DFT results

[HSE06+D3(BJ)] C10 F22 [P-1]: calculated band gap = 7.66 eV
[hybrid DFT (HSE06)] S1 Zn1 [P3m1]: calculated band gap = 3.41 eV; vs expt.: S1 Zn1 (phase not stated): band gap = 3.7 eV (0 K)